Simulation summary

We ran DFT-HSE06 on the manganese–cadmium complex (Mn$_{\mathrm{Ga}}$–Cd$_{\mathrm{Ga}}$) in wurtzite gallium(III) nitride (P6$_3$mc) (charge -1, spin 2, about Cs symmetry, nucleus: N with 1 Mn at 1.87 Å, 2 Ga at 1.90 Å and 1 Cd at 2.22 Å, 1.87 Å from the atom with the most spin) and found that its isotropic hyperfine parameter A$_{iso}$ of ¹⁴N is -1.62 MHz, its dipolar hyperfine coupling T of ¹⁴N (A∥ = A$_{iso}$ + 2T) is -1.96 MHz, its ∫(ρ↑ − ρ↓) dV over the atom's Voronoi cell is -0.057 electrons, its s-orbital spin population in the atom's PAW sphere is -0.004 electrons and its integrated p spin density inside the atomic PAW sphere is -0.063 electrons.
We ran r²SCAN+rVV10//rev-vdW-DF2 on H abstraction, Mo((CH$_3$)$_3$CN)2(N(CH$_3$)$_2$)2(ads) → Mo(CH$_3$C(CH$_2$)(CH$_3$)N)((CH$_3$)$_3$CN)(N(CH$_3$)$_2$)2(ads) + H(ads), on Mo(321) with 5.4 Si atoms/nm² preadsorbed (1.67 nm² cell) (remark: the same calculation in rev-vdW-DF2 missed its lab check on clean surfaces' barriers) and found that its energy barrier for the surface reaction from the adsorbed initial state is 0.80 eV and its E$_a$,app (from the gas-phase reactant) is -2.55 eV.